Computed values

formula	space group	case	functional	remark	result
AgCu$_{2}$Al$_{4}$	R$\bar{3}$m, rhombohedral	neutral copper-site vacancy (V$_{\mathrm{Cu}}$), 28-atom supercell, elemental reference states	PBEsol	-	defect formation enthalpy ΔH$_{f}$ 0.92 eV
MgBeC	F-43m	-	HSE06	-	crystal density 2.549 g/cc; average nearest-neighbor distance ⟨d$_{NN}$⟩ 2.125 Å; mean separation ⟨d⟩ between magnesium and its 4 closest neighbors 2.125 Å; mean separation ⟨d⟩ between beryllium and its 4 closest neighbors 2.125 Å
CuZn$_{3}$InS$_{5}$	P1, triclinic	gallium on the indium site (Ga$_{\mathrm{In}}$) (site 1 of 2), on 1 of 4 sublattice sites	HSE06	-	lattice parameter along the a axis 6.326 Å; unit-cell edge length b 6.675 Å; c-axis length 10.20 Å; mean dopant–neighbour distance over the 4 closest atoms 2.308 Å; lattice volume change on a per-atom basis -1.210 %
TiMn$_{3}$Ir$_{2}$Al$_{2}$	P$\bar{4}$m2, tetragonal	-	r2SCAN	doubtful	density of states within about 0.4 eV of the Fermi energy 0.725 states/eV per atom; spin polarization near the Fermi level -49.20 %; largest single-site spin moment (m$_{max}$) 3.470 Bohr magnetons